Simulation summary

1. isolated neutral Ge–Tl diatomic system, zero of energy at infinitely separated atoms, lowest electronic state obtained: scalar-relativistic PBE0 (remark: not checked against measurements; lacks spin-orbit coupling, which matters here) interatomic potential energy U(r) at r = 1.8 Å 5.061 eV, interatomic potential energy U(r) at r = 2 Å 1.175 eV, interatomic potential energy U(r) at r = 2.2 Å -0.905 eV, interatomic potential energy U(r) at r = 2.4 Å -1.803 eV
2. lone magnesium adatom on suspended monolayer graphene with a single C vacancy whose 3 bordering atoms are all nitrogen substitutionals: RPBE on r2SCAN+rVV10 geometries (remark: the same calculation in r2SCAN+rVV10 missed its lab check) depth of the deepest binding site below the free-atom energy (positive if bound) 2.88 eV, transition-state energy for penetration relative to the free atom -0.73 eV, energy at the most stable site relative to an adatom on the pristine sheet -2.93 eV, relative energy of the pass-through transition state (zero: adatom on pristine sheet) -0.78 eV
3. amorphous InGaZnO4 of low density (5.53 g/cm³), In atom (with a share of the trapped electrons; neighbours O at 2.17, 2.22, 2.23 and 2.27 Å; nearest metal Ga at 2.73 Å; 1.53 Å from the defect) at an O vacancy (charge 0; the missing O was bonded to 2 In and 1 Ga; nearest metals In at 1.5 Å, Ga at 1.7 Å, In at 2.5 Å, Zn at 3.2 Å and In at 3.5 Å): r2SCAN (remark: not checked against measurements; a learned potential made the glass; with the core hole its sign may differ) initial-state In 1s core-level binding energy shift relative to the In average in the defect-free film 0.23 eV, ΔE_B(In 1s, initial state) with respect to the same site in the defect-free cell 0.48 eV
4. amorphous indium zinc oxide with an atomic In:Zn ratio of 2:1, Zn atom (bonded to 4 O at 1.87 to 2.33 Å), sample 1, generated by quenching, no defect introduced: r2SCAN with semicore states (remark: such values missed their lab check; a learned potential made the glass) ⁶⁷Zn quadrupole coupling C_Q (eQV_zz/h) 36.8 MHz